[PET-OMat-S (machine-learned potential)] InNTi2 MAX phase, Sn on the Ti site, 1 in 16: substitution energy = 4.05 eV
[mBEEF] delta-Al3Ni2, Fe on the Ni site, 1 in 18 (remark: doubtful: it includes the strain energy of another functional's geometry): substitution energy = 1.45 eV
[PET-OMAD-S (machine-learned potential)] corundum-type Ti2O3 (R-3c), Li substituting for Ti, 1 in 16: substitution energy = 0.24 eV
[MACE-MPA-0 (machine-learned potential)] AsIn3PSb (P-4m2), Ge on the In site (next to 2 As and 2 P), 1 in 12: substitution energy = 0.97 eV
[MACE-MPA-0 (machine-learned potential)] MAX-phase CGaTi2, Br on the C site, 1 in 8: substitution energy = 3.52 eV
[DFT (r2SCAN)] CaSi2 (I4_1/amd), Cd on the Ca site, 1 in 18: substitution energy = 3.22 eV
[hybrid DFT (HSE06)] AlGa5N6 (Pmm2), Ge on the Ga site (site 1 of 3), 1 in 20: substitution energy = 2.53 eV
[DFT (LDA)] AlB2-type ScB2 (P6/mmm), Ba substituting for Sc, 1 in 8 (remark: doubtful: it includes the strain energy of another functional's geometry): substitution energy = 7.28 eV